First-principles data

AbA/BcB/CaC/AbA/BcB/AbA-stacked 6-layer WS2, sites labeled bottom to top, uppercase for anions and lowercase for cations by rev-vdW-DF2 (remark: not checked against measurements) => lattice constant (fixed at the lone layer's) 3.170 Å, electrostatic potential step (vacuum above minus below) -183.2 mV, out-of-plane 2D polarization (positive upward) -1.622 pC/m
a 4-layer stack of GaS in AbbA BccB CaaC BccB stacking, sites lettered from the bottom, anions in capitals by optB86b-vdW (remark: not checked against measurements) => lattice constant (fixed at the lone layer's) 3.592 Å, electrostatic potential step (vacuum above minus below) -16.0 mV, out-of-plane 2D polarization (positive upward) -0.142 pC/m
SnS2-supported ZrSSe layer (Se-Zr-S bottom to top) under the AbC AbC → AbC BcA sliding transition, atomic planes listed from the bottom, A/B/C for anions, layers strained to share one in-plane unit cell by DFT-LDA (remark: not checked against measurements) => lattice constant 3.638 Å, change in the electrostatic potential step (vacuum above minus below) 56.3 mV, switchable 2D polarization (half the magnitude of the change in the vertical dipole per area) 0.249 pC/m, sliding barrier (out of AbC AbC stacking) 36.46 meV per unit cell, sliding barrier per area (out of AbC AbC stacking) 3.182 meV/Å², sliding barrier (out of AbC BcA stacking) 7.13 meV per unit cell